DFT (r2SCAN) gives regular Al-O bond near the a-Al2O3/a-InGaZnO4 interface (0.3 Å into the amorphous InGaZnO4 from interface 1, total charge 0, reaction: among the atoms of Al-O + HF, a step that breaks In-O, In-O, In-O, In-O, In-O, O-Al and O-H and forms In-F, In-O, In-O, In-O, In-O, O-Al and O-H) (remark: one path at one site in one model; a more direct path may be much lower; may include a change elsewhere in the stack; only H's modes are counted, with one too many at the saddle; not checked against measurements) a zero-point energy correction to the forward activation energy, with hydrogen of -0.076 eV, a change in forward barrier height due to zero-point energy, deuterated of -0.054 eV, a change in reverse barrier height due to zero-point energy, H case of -0.038 eV, a ΔZPE of the reverse barrier with deuterium of -0.027 eV, a zero-point energy correction to the reaction energy, with hydrogen of -0.039 eV and a zero-point energy contribution to ΔE of reaction, with deuterium of -0.027 eV.

DFT (r2SCAN) predicts that the interface of SiO2 on Si0.5Ge0.5(001) (strained to match Si) with a nearby Si dangling bond whose three back bonds go to Ge, O and Si (0.7 Å into the Si0.5Ge0.5 from interface 2, total charge +1, reaction: among the atoms of Si-H + H in a bond of the channel, a step that breaks Si-H and Si-H and forms Si-Si and H-H) (remark: one path at one site in one model; a more direct path may be much lower; only H's modes are counted; the same calculation in HSE06 missed its lab check) has a zero-point energy correction to the forward activation energy, with hydrogen of -0.142 eV, a change in forward barrier height due to zero-point energy, deuterated of -0.101 eV, a change in reverse barrier height due to zero-point energy, H case of -0.126 eV, a ΔZPE of the reverse barrier with deuterium of -0.089 eV, a zero-point energy correction to the reaction energy, with hydrogen of -0.017 eV and a zero-point energy contribution to ΔE of reaction, with deuterium of -0.012 eV.

DFT (r2SCAN) predicts that oxygen vacancy near the a-HfO2/a-In2O3 interface (0.0 Å into the amorphous HfO2 from interface 1, total charge +2, reaction: H in the O vacancy + H on a nearby anion → the vacancy + H2) (remark: one path at one site in one model; an end point may not be fully relaxed; may include a change elsewhere in the stack; the start differs between HSE06 and r2SCAN; only H's modes are counted; not checked against measurements) has a zero-point energy correction to the forward activation energy, with hydrogen of -0.073 eV, a change in forward barrier height due to zero-point energy, deuterated of -0.052 eV, a change in reverse barrier height due to zero-point energy, H case of -0.042 eV, a ΔZPE of the reverse barrier with deuterium of -0.030 eV, a zero-point energy correction to the reaction energy, with hydrogen of -0.031 eV and a zero-point energy contribution to ΔE of reaction, with deuterium of -0.022 eV.

DFT (r2SCAN) predicts that an O vacancy near the interface of amorphous HfO2 on amorphous InGaZn4O7 (1.0 Å into the amorphous HfO2 from interface 1, total charge +1, reaction: H in the O vacancy → the vacancy + H on a nearby anion) (remark: one path at one site in one model; only H's modes are counted; not checked against measurements) has a zero-point energy correction to the forward activation energy, with hydrogen of -0.070 eV, a change in forward barrier height due to zero-point energy, deuterated of -0.050 eV, a change in reverse barrier height due to zero-point energy, H case of -0.120 eV, a ΔZPE of the reverse barrier with deuterium of -0.085 eV, a zero-point energy correction to the reaction energy, with hydrogen of 0.050 eV and a zero-point energy contribution to ΔE of reaction, with deuterium of 0.035 eV.